Calculated properties

Calculations on a Cl atom (bonded to Ta, and to Si of the surface; one of 2 alike) of intact adsorbed TaCl5 on adsorbate-free Si(100) with buckled Si-Si dimers in a p(2×2) arrangement (adsorbed at an areal density of 0.85/nm²) with r²SCAN ΔSCF on r²SCAN+rVV10 geometries (remark: its lab check passed, but had no case like this; partly dissociated, with a bond stretched by over 18%; at best metastable, as a reacted form is lower) yield a BE(Cl 2p3/2) relative to E_vac of the surface prior to adsorption (single-line experimental calibration) of 204.46 eV. With hybrid DFT (HSE06), we obtain for a Cr dopant on a Mo site in 3R-molybdenum(IV) sulfide (No. 160) (remark: less sure for a partly filled d or f shell; this method missed its lab check) a (-/0) CTL above the VBM of 0.76 eV and a (-/0) CTL below the CBM of 0.58 eV. With r²SCAN ΔSCF on r²SCAN+rVV10 geometries, we obtain for a C atom (bonded to 2 H and 2 C) of gaseous trimethoxy(propyl)silane (Si(nPr)(OMe)3) (isolated, in vacuum) a C 1s ionization potential (IP, relative to vacuum, aligned to one experimental line) of 290.57 eV, a C 1s BE shift from C with 4 bonded H neighbors in CH4 vapor of -0.27 eV, a C 1s CLS in the initial-state approximation, relative to C bonded to 4 H in an isolated CH4 molecule of 0.62 eV and a final-state effect on the C 1s core-electron binding energy shift from C bonded to 4 H in gaseous CH4 of -0.89 eV. With RPBE//r²SCAN+rVV10, we obtain for the reaction H* + H* → H2(g) (recombinative desorption) at two neighbouring top atoms (Al-H and Ga-H) on H/GaN(0001) (0.75 ML H coverage, 1.05 nm² surface cell) (remark: r2SCAN+rVV10 missed its lab check on barriers) an activation energy E_a of 1.78 eV, a reverse reaction barrier relative to the adsorbed product state of 0.03 eV and a ΔE‡_overall, largest rise from any state to a subsequent one, desorption step included of 1.79 eV. Calculations on the gas-phase dissociative electron attachment e⁻ + GaMe(nPr) → GaMe + nPr⁻ with CCSD(T)//ωB97X-D3(BJ) (remark: not checked against measurements) yield an E_th (thermochemical, 0 K) of 1.24 eV. With r²SCAN + Landauer transport, we obtain for the Σ11 (110) twist grain boundary in bcc Ta (remark: this method missed its lab check) a RA of 0.607 fΩ m², an average probability of electron reflection of 50.9 % and an area-normalised Landauer conductance, G/A of 0.8400 ×10¹⁵ S/m². With ωB97X-D3(BJ), we obtain for gaseous CHF2CHF2⁺ (doublet, cation of: 1,1,2,2-tetrafluoroethane) an internuclear distance of the C–F bond of 1.282 angstrom, an internuclear distance of the C–H bond of 1.097 angstrom and a separation between the carbon atoms of 2.035 angstrom. With optB88-vdW//rev-vdW-DF2, we obtain for SiHF3 on Ir(111) (remark: the same calculation in rev-vdW-DF2 missed its lab check on binding energies) a Gibbs adsorption energy within the harmonic approximation at 200 °C and 10 Pa of 0.80 eV, a Gibbs adsorption energy within the harmonic approximation at 300 °C and 10 Pa of 1.01 eV and a Gibbs adsorption energy within the harmonic approximation at 400 °C and 10 Pa of 1.22 eV. With ωB97M-V//ωB97X-D3(BJ), we obtain for the gas-phase dissociative ionization e⁻ + Sn(allyl)2 → Sn(allyl) + allyl⁺ + 2 e⁻ (remark: not checked against measurements) an E_th (thermochemical, 0 K) of 9.83 eV. Calculations on a P dopant on a W site in tungstenite (tungsten disulphide) (No. 194) with DD-RSH-CAM (remark: a further charge may be stable; this method missed its lab check) yield a highest thermodynamically stable charge state of 0.00 e. Calculations on the reaction SiMe3Cl → C3H8ClSi* + H* (by C-H scission; SiMe3Cl = chlorotrimethylsilane) on bare W(110) (1.13 nm² cell, gas at 10 Pa) with transition-state theory on rev-vdW-DF2//r²SCAN+rVV10 (remark: this method missed its lab check on sticking probabilities; with estimated vibrations) yield a k_B T² d ln k/dT for the reaction from the adsorbed state at 250 °C of 0.44 eV, a common logarithm of the forward reaction rate coefficient (per second, from the adsorbed state) at 250 °C of 7.9, a log10 of the back-reaction rate constant in s⁻¹ at 250 °C of 2.0 and a log10 of the reaction probability at 250 °C of -2.5. Calculations on the elementary step CH2CHCHCCCH2* → CH2CCCHCHCH* + H* at the Al/Ir-terminated (110) surface of IrAl with harmonic transition-state theory on rev-vdW-DF2 (remark: this method missed its lab check on barriers) yield a log10(k_f/s⁻¹) at 200 °C of 6.6, a log10(k_f/s⁻¹) at 300 °C of 7.8, a log10(k_f/s⁻¹) at 400 °C of 8.6, a common logarithm of the rate constant of the back reaction in s⁻¹ per site, at 300 °C and unit coverages of 5.6 and a log₁₀ of the surface reaction probability per collision from the gas phase at 300 °C of 0.0. With scalar-relativistic ωB97M-V, we obtain for the isolated neutral O–Tl diatomic system (lowest electronic state obtained, classical binary collision, repulsive part of the potential only, energy in the centre-of-mass frame) (remark: not checked against measurements) a σ_MT(E = 100 eV) of 3.25 Å², a σ_MT(E = 300 eV) of 1.97 Å², a σ_MT(E = 1000 eV) of 1.01 Å² and a σ_MT(E = 3000 eV) of 0.488 Å². Calculations on the elementary step Al(CH3)3I* → Al(CH3)3* + I* at the Al/Sc-terminated (111) surface of Al3Sc with RPBE//rev-vdW-DF2 (remark: an adsorbate has partly split) yield a forward activation barrier from the adsorbed reactant of 0.18 eV. With PBEsol + Boltzmann transport with a constant relaxation time, we obtain for La7Rh3 (No. 186) (r2SCAN-optimized geometry) (remark: the same calculation in r2SCAN missed its lab check on Hall coefficients for a constant mean free path) an ordinary low-field Hall coefficient R_H for B ∥ a at 295 K (negative for electrons) of 4.50 ×10⁻¹⁰ m³/C, an ordinary weak-field Hall coefficient at 295 K with the field along the c axis (negative for electron-like carriers) of 7.11 ×10⁻¹⁰ m³/C and an ordinary Hall effect (OHE) coefficient averaged over orientations at 295 K (weak field, negative for electrons) of 5.37 ×10⁻¹⁰ m³/C. With DFT (r2SCAN), we obtain for chlorine substituted for scandium at the coincidence-site-lattice (CSL) interface of Al3Sc(111) and Ru(0001) (substituting on the most compressed Sc site, one solute atom per 0.87 nm², matched at 3:13 surface cells, rotated by 16.1°, Ru strained by 2.7% and 2.7%) (remark: not checked against measurements; an idealized interface, with no sites tried inside the Ru) a segregation energy from substitutional solution in the Al3Sc bulk (negative when the solute is bound) of -0.42 eV.